First-principles data

MS1 run on Ta2PdSi2 (space group Immm, #71) finished: formation energy = -0.50 eV per atom
HSE06 run on YTi2Fe3 (space group P4/mmm, #123) (remark: without LO-TO splitting) finished: highest zone-center phonon frequency = 380 cm⁻¹
PBEsol run on ordered MgS0.5Te0.5 (space group R3m, #160), +4.5% biaxial strain in the (0001) plane finished: volume = 29.0 Å³ per atom
r2SCAN run on LuSbO4 (space group Cmmm, #65) finished: shear modulus (Hill average) = 89.28 GPa, Young's modulus (Hill average) = 230.8 GPa, Poisson's ratio (Hill average) = 0.293, longitudinal speed of sound in a polycrystal = 6.268 km/s, transverse speed of sound in a polycrystal = 3.393 km/s
PET-OMat-S (machine-learned potential) run on Cd3ZnS2Se2 (space group R3m, #160) finished: lowest optical phonon at the zone centre (negative if imaginary) = 29.87 cm⁻¹
r2SCAN+D3(BJ) run on CuAgAl2C2O2Cl8 (space group P1, #1), -0.75% uniaxial strain along [010] finished: computed band gap = 3.91 eV
r2SCAN run on Nb2Ge3 (space group I4/mmm) finished: computed band gap = 0.00 eV
HSE06 run on IrCu (space group R-3m, #166) finished: elastic constant C13 = 148.4 GPa, elastic constant C33 = 342.9 GPa, elastic constant C44 = 66.54 GPa, Poisson's ratio (Hill average) = 0.324, longitudinal speed of sound in a polycrystal = 4.860 km/s, transverse speed of sound in a polycrystal = 2.479 km/s